ScFe6Ge6 (P6/mmm) by r²SCAN+DMFT at 600 K with a fixed double counting, paramagnetic, with an assumed rate for phonons → DMFT resistivity at 600 K 111 micro-ohm cm
orthorhombic TiCo5 (Cmmm) by r²SCAN+DMFT at 600 K with a fixed double counting, paramagnetic, with an assumed rate for phonons (remark: with mostly assumed scattering) → DMFT resistivity at 600 K 49 micro-ohm cm